Computed values

r2SCAN predicts that amorphous Fe0.45Co0.28B0.15Zr0.12 (remark: a learned potential made the glass) has a harmonic heat capacity (500 K) of 0.439 J/(g K) and a harmonic heat capacity (600 K) of 0.446 J/(g K).

r²SCAN+rVV10 gives amorphous BCH (atomic ratio B:C:H = 10:64:26, 2.076 g/cm3) (remark: a learned potential made the glass) a harmonic heat capacity (100 K) of 0.170 J/(g K), a harmonic heat capacity (150 K) of 0.339 J/(g K), a harmonic heat capacity (200 K) of 0.526 J/(g K), a harmonic heat capacity (250 K) of 0.720 J/(g K), a harmonic heat capacity (300 K) of 0.911 J/(g K) and a harmonic heat capacity (400 K) of 1.26 J/(g K).

r²SCAN+rVV10 gives amorphous Ti49Ta31Al20 oxide (remark: a learned potential made the glass) a harmonic heat capacity (100 K) of 0.171 J/(g K), a harmonic heat capacity (150 K) of 0.270 J/(g K), a harmonic heat capacity (200 K) of 0.351 J/(g K), a harmonic heat capacity (250 K) of 0.413 J/(g K), a harmonic heat capacity (300 K) of 0.461 J/(g K) and a harmonic heat capacity (400 K) of 0.524 J/(g K).

r²SCAN+rVV10 gives amorphous In0.5Si0.3W0.2O1.95 (remark: a learned potential made the glass) a harmonic heat capacity (500 K) of 0.471 J/(g K) and a harmonic heat capacity (600 K) of 0.491 J/(g K).

r²SCAN+rVV10 gives amorphous Hf0.59Al0.34Ti0.07O1.83 (remark: a learned potential made the glass) a harmonic heat capacity (500 K) of 0.419 J/(g K) and a harmonic heat capacity (600 K) of 0.436 J/(g K).

r²SCAN+rVV10 predicts that amorphous Si2N2O (remark: a learned potential made the glass) has a harmonic heat capacity (100 K) of 0.179 J/(g K), a harmonic heat capacity (150 K) of 0.331 J/(g K), a harmonic heat capacity (200 K) of 0.470 J/(g K), a harmonic heat capacity (250 K) of 0.592 J/(g K), a harmonic heat capacity (300 K) of 0.697 J/(g K) and a harmonic heat capacity (400 K) of 0.854 J/(g K).

r²SCAN+rVV10 gives amorphous Hf0.67Al0.18La0.15O1.84 (remark: a learned potential made the glass) a harmonic heat capacity (100 K) of 0.128 J/(g K), a harmonic heat capacity (150 K) of 0.190 J/(g K), a harmonic heat capacity (200 K) of 0.240 J/(g K), a harmonic heat capacity (250 K) of 0.277 J/(g K), a harmonic heat capacity (300 K) of 0.305 J/(g K) and a harmonic heat capacity (400 K) of 0.340 J/(g K).

r2SCAN gives amorphous Fe0.69P0.24B0.07 (remark: a learned potential made the glass) a harmonic heat capacity (100 K) of 0.249 J/(g K), a harmonic heat capacity (150 K) of 0.350 J/(g K), a harmonic heat capacity (200 K) of 0.410 J/(g K), a harmonic heat capacity (250 K) of 0.446 J/(g K), a harmonic heat capacity (300 K) of 0.469 J/(g K) and a harmonic heat capacity (400 K) of 0.495 J/(g K).

r²SCAN+rVV10 gives amorphous aluminum boron oxynitride (Al0.53B0.47O1.186N0.209) (remark: a learned potential made the glass) a harmonic heat capacity (100 K) of 0.252 J/(g K), a harmonic heat capacity (150 K) of 0.424 J/(g K), a harmonic heat capacity (200 K) of 0.580 J/(g K), a harmonic heat capacity (250 K) of 0.713 J/(g K), a harmonic heat capacity (300 K) of 0.824 J/(g K) and a harmonic heat capacity (400 K) of 0.992 J/(g K).

r²SCAN+rVV10 predicts that amorphous Sb33Ge31Te36 (remark: a learned potential made the glass) has a harmonic heat capacity (100 K) of 0.181 J/(g K), a harmonic heat capacity (150 K) of 0.204 J/(g K), a harmonic heat capacity (200 K) of 0.214 J/(g K), a harmonic heat capacity (250 K) of 0.220 J/(g K), a harmonic heat capacity (300 K) of 0.222 J/(g K) and a harmonic heat capacity (400 K) of 0.225 J/(g K).

r²SCAN+rVV10 predicts that amorphous Ta0.61Sr0.39O1.92 (remark: a learned potential made the glass) has a harmonic heat capacity (500 K) of 0.371 J/(g K) and a harmonic heat capacity (600 K) of 0.383 J/(g K).

r²SCAN+rVV10 gives amorphous Se0.63As0.32In0.05 (remark: a learned potential made the glass) a harmonic heat capacity (500 K) of 0.308 J/(g K) and a harmonic heat capacity (600 K) of 0.310 J/(g K).